Simulation summary

Within PBE, Au2Ca3 (No. 148) is found to have a magnetic moment of 0.00 Bohr magnetons per atom.
CsN3 (No. 62) was studied in r2SCAN+rVV10, where its magnetic moment equals 0.00 Bohr magnetons per atom.
NdO4P (No. 21) was studied in r²SCAN (remark: 4f moments left out), where its magnetic moment equals 0.00 Bohr magnetons per atom.
Cl16F16K7LiSc8 (No. 42) was studied in r²SCAN, where its magnetic moment equals 0.00 Bohr magnetons per atom.